Calculations on Fe2Co2Ni3 [Cmmm] with PBEsol yield a N(E) within ~0.2 eV of EF of 0.719 states/eV per atom, a spin polarisation of the electronic states near the Fermi level of -41.15 % and a largest on-site spin moment of 2.593 μ_B.
Calculations on Nb2Mo2CN2 [Imm2, orthorhombic] with WC yield a N(E) within ~0.2 eV of EF of 0.434 states/eV per atom.